According to r²SCAN, Ba2SiGeO6 [P21, monoclinic] has a volume of 16.6 Å³ per atom.
According to HISS, TaW2Ru [C2/m, monoclinic] has a volume of 15.6 Å³ per atom.
According to PBEsol, RuCu2Ag [F-43m] has an energy of formation of 0.53 eV per atom.
According to r2SCAN+rVV10, NaVOBr3Cl [P1, triclinic] has a lowest optical phonon at the zone centre (negative if imaginary) of 25.20 cm⁻¹.
According to SevenNet-l3i5+D3(BJ) (machine-learned potential), HfPtO4 [I41md, tetragonal] has a volume of 12.0 Å³ per atom.
At the SevenNet-l3i5 (machine-learned potential) level, Ti2WPd [Immm, orthorhombic] shows a highest zone-centre vibration of the computed cell of 238.6 cm⁻¹.
At the rVV10 level, Hg3GeO4 [P1] (remark: without LO-TO splitting) shows a top optical phonon of 722 cm⁻¹.
According to r2SCAN+D3(BJ), Sc2PdAl3 [R-3m, rhombohedral] has a volume of 17.2 Å³ per atom.
According to MACE-MPA-0 (machine-learned potential), LiPd2H [Fd-3m] (remark: without LO-TO splitting) has a top optical phonon of 1256 cm⁻¹.
According to HSE06, NaCaLuH6 [P-6, hexagonal] (at 2.5 GPa) has a lattice constant a of 5.671 Å, a lattice constant c of 3.362 Å, a density of 4.328 g/cm³, a mean distance to the nearest neighbour of 2.167 Å, a shortest distance from Na to its first shell of neighbours of 2.186 Å and a longest distance from Na to its first shell of neighbours of 2.186 Å.
According to rev-vdW-DF2, Ti3SSe3Te2 [P3m1, trigonal] has a volume of 23.3 Å³ per atom.
According to PET-OMAD-S (machine-learned potential), In2Sn2BiSb [P-4m2, tetragonal] (remark: doubtful: the cells may differ in a second way, such as a distortion that only some of them made, so their differences needn't come from the stated change) has a highest zone-centre vibration of the computed cell of 114.1 cm⁻¹.
According to HSE06, WCo [Pmma, orthorhombic] has a density of states within about 0.2 eV of the Fermi level of 0.627 states/eV per atom and a mean Fermi velocity of 5.096 10⁵ m/s.
At the BEEF-vdW level, SrCaRh3Mg [R3m, rhombohedral] shows a volume of 20.1 Å³ per atom.
According to PBEsol, Cd3HgSeS2Te [Cm, monoclinic] has a shear modulus (Hill average) of 14.66 GPa, a Young's modulus (Hill average) of 40.11 GPa, a highest zone-centre vibration of the computed cell of 262.0 cm⁻¹, an energy of mixing from Cd3HgSe3Te and Cd3HgS3Te in the Cm structure of -0.012 meV/atom, a Poisson's ratio (Hill average) of 0.368 and a longitudinal speed of sound in a polycrystal of 3.415 km/s.
According to r2SCAN+SOC, Ba4SrN2S2 [C2/m, monoclinic] has a hole mass (harmonic mean over directions) of 1.647 m_e and an energy of mixing from Sr5N2S2 and Ba5N2S2 in the C2/m structure of 11.96 meV/atom.